Calculated properties

Q: What does MACE-MPA-0 (machine-learned potential) give for In2Al2P3Sb (Pm)?
A: The bulk modulus is 68 GPa.

Task: estimate the AM05 result for orthorhombic NiGe.
Answer: mean density of states in a window of roughly ±0.2 eV centred on EF 0.299 states/eV per atom

Q: What does r2SCAN meta-GGA give for Ti2CuAl (P4/mmm) ((001) in-plane biaxial strain of -0.5%)?
A: The a-axis length is 2.802 Å, the c is 15.29 Å, the mass density is 5.151 g/cm3, the mean nearest-neighbour distance is 2.728 Å, the shortest Cu–X distance (X in the first shell) is 2.682 Å and the maximum distance from Cu to its first-shell neighbors is 2.802 Å.

Task: estimate the DFT (PBE) result for HfW2Ta3N6 (Pmm2).
Answer: formation energy per atom -0.66 eV/atom